Calculated properties

1. anatase TiO2, Cu(Ti), spin state with total moment 3 μB for defect charge 0 and 2 μB for defect charge -1: hybrid DFT (HSE06) (remark: the same atoms are lower as another defect; such values missed their lab check) ħΩ (charge 0, 0/-1 configuration coordinate) 36 meV, E(q = -1, Req of q = 0) − E(q = -1, Req of q = -1) 1.09 eV, Huang–Rhys factor S for relaxation in charge state -1 from the geometry of charge state 0 24, ħΩ (charge -1, 0/-1 configuration coordinate) 38 meV, PL band width W(0 K) for electron capture by the 0 state 0.51 eV
2. GaN, Be(Ga)–Mg(Ga) center, spin state with total moment 1 μB for defect charge +1 and 0 μB for defect charge 0: hybrid DFT (HSE06) (remark: one charge is never the lowest (negative U); the spin is unsure; such values missed their lab check) ħΩ (charge +1, +1/0 configuration coordinate) 50 meV, E(q = 0, Req of q = +1) − E(q = 0, Req of q = 0) 1.14 eV, Huang–Rhys factor S for relaxation in charge state 0 from the geometry of charge state +1 24, ħΩ (charge 0, +1/0 configuration coordinate) 44 meV, PL band width W(0 K) for electron capture by the +1 state 0.57 eV
3. bixbyite In2O3 in Ia-3, Br on O's site, net spin 0 μB at charge +3 and 1 μB at charge +2: DD-r²SCAN (remark: such values missed their lab check) ħΩ (charge +3, +3/+2 configuration coordinate) 35 meV, E(q = +2, Req of q = +3) − E(q = +2, Req of q = +2) 2.23 eV, Huang–Rhys factor S for relaxation in charge state +2 from the geometry of charge state +3 100, ħΩ (charge +2, +3/+2 configuration coordinate) 21 meV, PL band width W(0 K) for electron capture by the +3 state 0.51 eV
4. GaAs, Si(As)–V(As) center, spin state with total moment 1 μB for defect charge +1 and 0 μB for defect charge 0: HISS (remark: one charge is never the lowest (negative U); one vibration describes it poorly; such values missed their lab check) ħΩ (charge +1, +1/0 configuration coordinate) 11 meV, Huang–Rhys factor S for relaxation in charge state 0 from the geometry of charge state +1 54, ħΩ (charge 0, +1/0 configuration coordinate) 11 meV, PL band width W(0 K) for electron capture by the +1 state 0.13 eV
5. monoclinic HfO2, Mg(Hf)–Ti(Hf) center, spin state with total moment 1 μB for defect charge -1 and 0 μB for defect charge -2: hybrid DFT (HSE06) (remark: one charge is never the lowest (negative U); such values missed their lab check) ħΩ (charge -1, -1/-2 configuration coordinate) 28 meV, E(q = -2, Req of q = -1) − E(q = -2, Req of q = -2) 1.42 eV, Huang–Rhys factor S for relaxation in charge state -2 from the geometry of charge state -1 39, ħΩ (charge -2, -1/-2 configuration coordinate) 32 meV, PL band width W(0 K) for electron capture by the -1 state 0.57 eV
6. cubic Y2O3, Ca(Y), Y site in a shell of 6 O, mean radius 2.28 Å, charge states +1 and 0 with net moments of 2 μB and 1 μB respectively: HISS (remark: the same atoms are lower as another defect; such values missed their lab check) ħΩ (charge +1, +1/0 configuration coordinate) 32 meV, E(q = 0, Req of q = +1) − E(q = 0, Req of q = 0) 1.46 eV, Huang–Rhys factor S for relaxation in charge state 0 from the geometry of charge state +1 36, ħΩ (charge 0, +1/0 configuration coordinate) 36 meV, PL band width W(0 K) for electron capture by the +1 state 0.58 eV
7. HfZrO4 in #7, Fe(Hf), spin state with total moment 4 μB for defect charge +2 and 5 μB for defect charge +1, metastable form of the defect at charge +2: DFT (r2SCAN) (remark: the same atoms are lower as another defect; may be a broken-symmetry spin state; the spin is unsure; a lower electronic state was found; such values missed their lab check) ħΩ (charge +2, +2/+1 configuration coordinate) 36 meV, E(q = +1, Req of q = +2) − E(q = +1, Req of q = +1) 1.19 eV, Huang–Rhys factor S for relaxation in charge state +1 from the geometry of charge state +2 31, ħΩ (charge +1, +2/+1 configuration coordinate) 32 meV
8. wurtzite ZnO in P63mc, Au on Zn's site, net spin 1 μB at charge +2 and 0 μB at charge +1: DFT (r2SCAN) (remark: one charge would lose its carrier to a band; depends on the cell's size; such values missed their lab check) ħΩ (charge +2, +2/+1 configuration coordinate) 14 meV, E(q = +1, Req of q = +2) − E(q = +1, Req of q = +1) 0.31 eV, Huang–Rhys factor S for relaxation in charge state +1 from the geometry of charge state +2 7.6, ħΩ (charge +1, +2/+1 configuration coordinate) 21 meV